Simulation summary

gaseous GeCl2(NHMe2), name: dichloro(dimethylamine)germanium by ωB97M-V//ωB97X-D3(BJ) => contribution of germanium 4p atomic orbitals to the molecular orbital holding the excess electron in the dissociated anion 90 %, contribution of chlorine 3p atomic orbitals to the molecular orbital holding the excess electron in the dissociated anion 7 %, RMS radius of the excess-electron orbital in the fragmented anion 1.9 Å
an isolated pair of neutral Te and Au atoms, lowest electronic state found, relative to the separate atoms by scalar-relativistic Hartree-Fock (remark: not checked against measurements) => pair interaction energy at an interatomic distance of 1.5 Å 38.47 eV, pair interaction energy at an interatomic distance of 1.6 Å 24.53 eV, pair interaction energy at an interatomic distance of 1.8 Å 9.374 eV, pair interaction energy at an interatomic distance of 2 Å 2.850 eV, pair interaction energy at an interatomic distance of 2.2 Å 0.154 eV, pair interaction energy at an interatomic distance of 2.4 Å -0.807 eV
an adlayer of atomic Cl on Rh(211), 1.07 nm² cell by optB88-vdW//rev-vdW-DF2 => average formation energy per adsorbed species at 0.9 per square nanometre, relative to Cl2 in the gas phase -2.47 eV, average formation energy per adsorbed species at 3.7 per square nanometre, relative to Cl2 in the gas phase -2.32 eV, average formation energy per adsorbed species at 5.6 per square nanometre, relative to Cl2 in the gas phase -2.19 eV, average formation energy per adsorbed species at 7.5 per square nanometre, relative to Cl2 in the gas phase -2.04 eV, average formation energy per adsorbed species at 9.4 per square nanometre, relative to Cl2 in the gas phase -1.80 eV
diamond cubic Si in Fd-3m, F on Si's site, neutral, 1 unpaired electron, F relaxed off the site, like an interstitial beside a vacancy, 1e20 defects/cm³, 300 K, relaxation-time approximation by HSE06 (partly with r²SCAN force constants) + T-matrix and Boltzmann transport (remark: the same calculation in r2SCAN missed its lab check; leaves out scattering by the defect's spin or reorientation; rough, as its spin state depends on the k-points; rough, as an atom is too loosely held to be harmonic) => ν at 50% cumulative κ_L 1.1 THz, phonon mean free path at 50% cumulative thermal conductivity 1800 nm
breakup of surface-bound P2 into 2 adsorbed P on Mo3Si(110) terminated by Si by rev-vdW-DF2 (remark: this method missed its lab check; a bond is so stretched that an adsorbate may be little more than its pieces) => energy barrier for the surface reaction from the adsorbed initial state 0.27 eV
gas-phase reaction Ru(guan)2 → Ru(guan) + guan, guan: N,N'-diisopropyl-2-dimethylamidoguanidinato by PBE0-D3(BJ) => R(Ru-N_LG) in the reactant, LG = leaving group 2.075 Å, total Wiberg-Mayer bond order to the dissociating ligand 0.96, Bader fragment charge of the leaving ligand before dissociation -0.48 e, D_e (frozen fragment geometries) 530 kJ mol⁻¹
β-Si3N4 in No. 176, C-P pair (C_Si–P_Si), charge -3, C1 symmetry, local vibrational mode: the 3rd highest of 5 found about its light atoms, in a phonon gap by RPBE at r²SCAN's lattice (remark: its lab check passed, but had no case like this; the defect has a further local mode, which wasn't calculated; further local modes may be missing) => harmonic frequency ω 801 cm-1
TiCl(OH)⁻(g) → TiCl(g) + OH⁻(g) by ωB97M-V//ωB97X-D3(BJ) (remark: not checked against measurements) => D(0 K) 4.45 eV
wz-AlN with a cation-site B concentration of 8.33%, (0001)-oriented film at 0% biaxial strain, single Al44B4N48 special quasirandom structure, monodomain by r²SCAN (remark: not checked against measurements) => elastic stiffness constant C11 422 GPa, elastic stiffness constant C12 141 GPa, elastic stiffness constant C13 111 GPa, elastic stiffness constant C33 394 GPa, elastic stiffness constant C44 128 GPa
the reaction Ru(dmbd)(CO)2* → Ru(dmbd)(CO)* + CO* on Ru/Si-terminated CsCl-type RuSi(110), dmbd: 2,3-dimethylbutadiene by rev-vdW-DF2 (remark: this method missed its lab check) => energy barrier for the surface reaction from the adsorbed initial state 0.12 eV
La/Ta co-substituted Hf0.5Zr0.5O2 (monoclinic, P21/c) with cation fractions of 12.5% and 12.5%, respectively, unstressed, disorder represented by a single Hf12Zr12La4Ta4O64 quasirandom cell by GGA-PBEsol (remark: not checked against measurements) => mean optical dielectric constant 5.24
AuAl2 in No. 225, off-center N on the Au site by RPBE (remark: not checked against measurements) => formation energy above that of the most favorable N site, at the Au-rich extreme where the formation energy of a native defect falls to zero 0.58 eV, formation energy above that of the most favorable N site, at the Al-rich extreme where the formation energy of a native defect falls to zero 0.00 eV, relative formation energy of N (most stable site = 0) at chemical potentials midway between the two limits 0.00 eV
the gas-phase reaction CH3CH(CH3)NCCHNC(CH3)CH3 → CH3C(CH3)NCH + CH3CH(CH3)NC by a collision-limit estimate on ωB97M(2)//PBE0-D3(BJ) with Lindemann falloff (remark: not checked against measurements) => log10 of the upper limit to the rate constant in s⁻¹ at 300 °C in 100 Pa of N2 2.8
the reaction CCHCHCHC* → CCHCHCC* + H* on Al/Ni-terminated NiAl(110) precovered with 8.5 O per nm², 0.94 nm² cell by rev-vdW-DF2 (remark: this method missed its lab check on clean surfaces' barriers; the surface itself rearranges; the layer rearranges into a higher form than its reference, and a lower one may exist) => change in apparent activation energy relative to the clean surface, both measured from the gas phase 1.08 eV
CHF3 adsorbed on bare CoSi2(111), ending in a Si-Co-Si trilayer, coverage 0.91 per nm², intact by r²SCAN+rVV10 => sum of the net atomic Bader charges over the adsorbate -0.04 e, change in surface work function due to the adsorbate 0.24 eV
Hf at the (10-11)[1-210] symmetric tilt grain boundary in hcp Ru, substituting on the most compressed Ru site, one solute atom per 0.66 nm² by r²SCAN (remark: this method missed its lab check) => dopant or impurity segregation energy, bulk Ru substitutional site as zero (negative if trapped) 0.29 eV
HfO2/SiO2 (IL)/Si(110), mean line of the regular Si atoms inside the amorphous SiO2 on the channel's upper face in a stack by PBEsol ΔSCF on HSE06 geometries (remark: one small model of the interface; the frozen core made Si's shifts 12% too large in test molecules; includes this model's interface dipole) => Si 2p CLS vs. mean BE inside the Si 3.07 eV
InGaZnO4 in the amorphous state, Zn atom (bonded to 5 O; 2.91 Å from the defect) at interstitial H (charge -1; as a hydroxyl; nearest metals Ga at 2.7 Å, In at 2.8 Å, In at 2.8 Å, Zn at 2.9 Å and In at 2.9 Å) by LAK on r²SCAN geometries (remark: such values missed their lab check; a learned potential made the glass; it may ionize in a larger cell; metals trap two of the electrons, and in HSE06 such forms are almost never as stable as charge +1) => C_Q(⁶⁷Zn) -24.6 MHz
the gas-phase reaction SnH3(SMe) → SnH3 + SMe by PBE0-D3(BJ) (remark: not checked against measurements) => bond strength as the dissociation enthalpy at T = 298 K 277.9 kJ mol⁻¹, reaction entropy change at 298 K, 1 bar 148 J/(mol K)
(101)-oriented α-cristobalite SiO2 with 4.9 single surface silanol groups per square nanometer, etch step (*O)2SnF2 + HCl(g) → (*O)SnClF2 + *OH (HCl breaking the Sn-O back bond; once the site has reacted with 1 HF; Sn in place of the reacting Si atom; the site also has a dative bond to *OH), in-plane cell area of 1.63 nm² by r²SCAN+rVV10 (remark: not checked against measurements) => reaction energy ΔE at the best site identified (product minus isolated reactants) -1.15 eV
Zr at the coincidence interface of Ru(0001) with β-Si3N4(0001), energetically preferred interstitial site, solute coverage of one atom per 1.58 nm², surface unit cells matched 25:3, relative rotation 30°, 2.6% and 2.6% strain on Si3N4 by r²SCAN (remark: not checked against measurements; an idealized interface, with no sites tried inside the Si3N4) => dopant or impurity segregation energy, bulk Ru substitutional site as zero (negative if trapped) -2.42 eV
reaction MoH2Cp2(g) + 6 O3(g) → Mo(s) + 8 CO2(g) + 2 CO(g) + 6 H2(g) by optB88-vdW//rev-vdW-DF2 (remark: this method missed its lab check, putting depositions too far uphill) => electronic contribution to the reaction energy -42.65 eV, reaction free energy at 200 °C with each gas at 1 bar -49.04 eV, reaction free energy at 300 °C with each gas at 1 bar -50.22 eV, reaction free energy at 400 °C with each gas at 1 bar -51.41 eV
OH-terminated amorphous Al2O3 (7.2 OH nm⁻²), (dimethylamino)trimethylsilane adsorbed, supercell area of 1.11 nm² by rev-vdW-DF2//r²SCAN+rVV10 (remark: not checked against measurements; one patch of a glass that a learned potential made; the slab has a lower form) => molecular adsorption energy (negative if bound) -1.04 eV
gas-phase electron-impact dissociative ionization e + SiH2FCl → SiH2F⁺ + Cl + 2e by CCSD(T)//ωB97X-D3(BJ) (remark: not checked against measurements) => thermochemical onset at 0 K 12.93 eV